Simulation summary

At the r2SCAN level, PtRh5Zr6 in Immm shows a lightness (L*) of 72, a colour parameter a* of 9, a color parameter b* of 8 and a C*_ab of 12.
According to r2SCAN, YSc2Ga4 in Immm has a lightness (L*) of 74, a colour parameter a* of 3, a color parameter b* of 7 and a C*_ab of 8.
At the r2SCAN level, AlTi4Si7 in I-4m2 shows a lightness (L*) of 78, a colour parameter a* of 0.00, a color parameter b* of 2 and a C*_ab of 2.
According to r2SCAN, Re2C in P6_3/mmc has a lightness (L*) of 75, a colour parameter a* of 1, a color parameter b* of -5 and a C*_ab of 5.
According to r2SCAN, NiRh3Pt4 in I4/mmm has a lightness (L*) of 89, a colour parameter a* of 0.00, a color parameter b* of 2 and a C*_ab of 2.
According to r2SCAN, InAu4P10 in R3m has a lightness (L*) of 70, a colour parameter a* of 0.00, a color parameter b* of -3 and a C*_ab of 3.
At the r2SCAN level, NbNiZn in P63/mmc shows a lightness (L*) of 84, a colour parameter a* of -1, a color parameter b* of 2 and a C*_ab of 2.
According to r2SCAN, Ca2In8Ga in P4/mmm has a lightness (L*) of 90, a colour parameter a* of 1, a color parameter b* of -1 and a C*_ab of 2.
According to r2SCAN, AlAu4Mg3Sr2 in P-4m2 has a lightness (L*) of 86, a colour parameter a* of 2, a color parameter b* of -1 and a C*_ab of 2.
At the r2SCAN level, Fe6Ge2Si in P-62m shows a lightness (L*) of 82, a colour parameter a* of 0.00, a color parameter b* of 7 and a C*_ab of 7.
According to r2SCAN, Sr2Ag3Al4Si in P-4m2 has a lightness (L*) of 80, a colour parameter a* of 0.00, a color parameter b* of 5 and a C*_ab of 5.
At the r2SCAN level, Ba3Ga2Si3 in Cmcm shows a lightness (L*) of 70, a colour parameter a* of 3, a color parameter b* of -3 and a C*_ab of 4.